With r2SCAN+D3(BJ)+SOC, we obtain for NbPt2 [Immm] (+3% shear strain between [100] and [001]) a density of states within about 0.2 eV of the Fermi energy of 0.519 states/eV per atom, a mean Fermi speed of 6.219 10⁵ m/s, an energy relative to the unstrained structure of 3.757 meV/atom and a shear stress τ of 2.526 GPa. With hybrid DFT (HSE06), we obtain for TaNi6Sn [P4/mmm] a density of states within about 0.2 eV of the Fermi energy of 0.409 states/eV per atom. Calculations on Ru3Zn [Pmmm] with DFT (PBEsol) yield a density of states within about 0.2 eV of the Fermi energy of 0.948 states/eV per atom, a mean Fermi speed of 4.053 10⁵ m/s, a G_Hill of 125.2 GPa, an E_VRH of 326.3 GPa, a direction-averaged ω_p of 6.281 eV and a direction-averaged ρλ of 6.274 10⁻¹⁶ Ω m². Calculations on Ta2VRh [P4/mmm] with DFT (r2SCAN) yield a density of states within about 0.2 eV of the Fermi energy of 0.820 states/eV per atom and a mean Fermi speed of 3.486 10⁵ m/s. With r2SCAN+SOC, we obtain for Ba2SrIn [P4/mmm] a density of states within about 0.2 eV of the Fermi energy of 0.845 states/eV per atom and a mean Fermi speed of 3.014 10⁵ m/s. With hybrid DFT (HSE06), we obtain for YMgAl4 [F-43m] a density of states within about 0.2 eV of the Fermi energy of 0.528 states/eV per atom. With DFT (r2SCAN), we obtain for Ba2HfTiRh2Sb4 [C222] a density of states within about 0.2 eV of the Fermi energy of 0.459 states/eV per atom. Calculations on Ag3AsSe4 [P-43m] (-2.4% biaxial strain in the (111) plane, other dimensions held) with PBEsol+SOC (remark: doubtful) yield a density of states within about 0.2 eV of the Fermi energy of 0.396 states/eV per atom. With hybrid DFT (HSE06), we obtain for Sn3C [Imm2] a density of states within about 0.2 eV of the Fermi energy of 0.139 states/eV per atom. Calculations on CdLaYAl [F-43m] with HISS yield a density of states within about 0.2 eV of the Fermi energy of 0.537 states/eV per atom, a mean Fermi speed of 4.571 10⁵ m/s, a G_Hill of 36.47 GPa, an E_VRH of 90.44 GPa, an elastic constant C11 of 84.00 GPa and an elastic constant C12 of 44.93 GPa. With DFT (r2SCAN), we obtain for YRhGe3 [I4mm] a density of states within about 0.2 eV of the Fermi energy of 0.279 states/eV per atom. Calculations on Ce3YO [Pm-3m] (at 0.5 GPa) with hybrid DFT (HSE06) yield a density of states within about 0.2 eV of the Fermi energy of 0.848 states/eV per atom. Calculations on Mo4N3 [R-3m] with hybrid DFT (HSE06) yield a density of states within about 0.2 eV of the Fermi energy of 0.455 states/eV per atom. Calculations on Sn2NbS3Se3 [P3m1] (at 2 GPa) with HSE06+D3(BJ) yield a density of states within about 0.2 eV of the Fermi energy of 0.212 states/eV per atom. With DFT (LDA), we obtain for Zr3Co [Cmcm] a density of states within about 0.2 eV of the Fermi energy of 1.228 states/eV per atom. Calculations on MgLa2Ga3 [P4/mmm] with PBEsol+SOC yield a density of states within about 0.2 eV of the Fermi energy of 0.652 states/eV per atom.